Compound; System; Theory; Remark; Result
bare monoclinic HfO2(-111); one impact of a neutral 50 eV Ar atom, incident at 30° from the normal, on a line that passes 0.55 Å from Hf 1.2 Å below the top and 1.68 Å from O 0.6 Å below the top, slab at 0 K, depths below the host's highest atom, negative above it; r2SCAN molecular dynamics; one trajectory, not a mean; "E_k(projectile) at t = 24.9 fs 8.16 eV; E_k(projectile) at t = 31.4 fs 22.26 eV; E_k(projectile) at t = 37.6 fs 23.29 eV; E_k(projectile) at t = 43.7 fs 23.67 eV; E_k(projectile) at t = 55.8 fs 23.87 eV; E_k(projectile) at t = 61.8 fs 23.89 eV"
uncovered W(100) substrate; one impact of a neutral 25 eV He atom, normal incidence, impact parameters 1.86 and 1.91 Å to two top-layer W atoms, slab at 0 K, depth measured from the topmost host atom, positive inward; r2SCAN molecular dynamics; one trajectory, not a mean; "E_k(projectile) at t = 12.3 fs 12.74 eV; E_k(projectile) at t = 14.8 fs 16.74 eV; E_k(projectile) at t = 38.7 fs 1.27 eV; E_k(projectile) at t = 49.2 fs 8.89 eV; E_k(projectile) at t = 91.6 fs 6.62 eV; E_k(projectile) at t = 149.1 fs 2.79 eV"
reconstructed amorphous SiO₂ with F; one impact of a neutral 35 eV Ar atom, impinging along the normal, aimed 0.1 Å from the highest Si, with the line 0.89 Å from an F atom 0.8 Å over the top and 0.10 Å from an Si atom 0.4 Å under the top, surface at 0 K, depths below the host's highest atom (above it negative); r2SCAN molecular dynamics; "one trajectory, not a mean; a learned potential made the glass"; "E_k(projectile) at t = 34.9 fs 3.24 eV; E_k(projectile) at t = 51.2 fs 3.62 eV; E_k(projectile) at t = 65.7 fs 4.02 eV; E_k(projectile) at t = 80.3 fs 4.03 eV"
bare TiN(100) surface; one impact of a neutral 5 eV O atom, incidence along the surface normal, lateral distance 1.08 Å to an N at the top and 1.12 Å to a Ti 0.2 Å below the top, slab temperature 0 K, at peak projectile force; r2SCAN molecular dynamics; "the total energy wasn't well conserved; one trajectory, not a mean"; E_k(projectile) 1.67 eV